Calculated properties

Task: estimate the the study of adsorption in BEEF-vdW (on RPBE's structures) result for a (31-3) slab of Cd$_{2}$In$_{5}$Mg$_{5}$ [C2/m, no. 12].
Answer: BEEF-vdW ensemble uncertainty in the Cl adsorption energy 0.24 eV

Q: What does the study of adsorption in BEEF-vdW (on RPBE's structures) give for a (010) slab of eta2-AlCu (slab: large)?
A: The BEEF-vdW ensemble uncertainty in the Cl adsorption energy is 0.19 eV, the BEEF-vdW ensemble spread in ΔE$_{ads}$(OH) is 0.29 eV and the standard deviation of E$_{ads}$(Cl) − E$_{ads}$(OH) over the BEEF-vdW ensemble is 0.14 eV.

Q: What does the study of adsorption in BEEF-vdW (on RPBE's structures) give for a (0001) slab of LiNi$_{2}$S$_{2}$ [P-3m1, no. 164]?
A: The BEEF-vdW ensemble uncertainty in the Cl adsorption energy is 0.22 eV.

Task: estimate the the study of adsorption in BEEF-vdW (on RPBE's structures) result for a (0001) slab of KNi$_{2}$S$_{2}$ [P-3m1, no. 164] (slab: large).
Answer: BEEF-vdW ensemble uncertainty in the Cl adsorption energy 0.15 eV

Q: What does the study of adsorption in BEEF-vdW (on RPBE's structures) give for a (0001) slab of LiNi$_{2}$Se$_{2}$ [P-3m1, no. 164]?
A: The BEEF-vdW ensemble uncertainty in the Cl adsorption energy is 0.25 eV.

Q: What does the study of adsorption in BEEF-vdW (on RPBE's structures) give for the (001) surface of HfNi2Al5 [I4/mmm] (slab: large)?
A: The BEEF-vdW ensemble uncertainty in the Cl adsorption energy is 0.19 eV.